First-principles data

Calculations on a (110)-oriented surface of Ni2CoFe [P4mm] (5.2 Å film) with MEAM (force field) yield an E_surf of 2.08 J m-2.

With LDA, we obtain for neutral P(Al) (3-fold site) in Al2NP [R3m] (28-atom cell) an average outward displacement of the defect's nearest neighbors of 0.444 angstrom and a largest displacement of a host atom of 0.563 angstrom.

Calculations on a neutral Te-on-Hf antisite in a sheet of HfTe2 (36-atom cell) with PBEsol yield a vacuum work function of 4.67 eV.

With PBE, we obtain for CeAsS [P4/nmm] a cell length a of 3.945 angstrom and a c-axis lattice parameter of 8.457 angstrom.